Computed values

Cd2AsBr(11-20) slab (P3m1), film 6.7 angstroms in thickness by DFT (PBE) => ionization potential 5.3 eV
1T-SnSe2, isolated sheet, 3L by PBE+D3(BJ) => cleavage energy 0.4 J/m²
SnZnSe2 (R3m), isolated sheet, 1 layer thick by PBE+D3(BJ) => cleavage energy 0.4 J/m²
B4 MgO(11-20) slab, film 16.5 angstroms in thickness by DFT (r2SCAN) => ionization potential 5.9 eV [lab value: MgO (Fm-3m): ionisation energy = 6.7 eV (MIES)]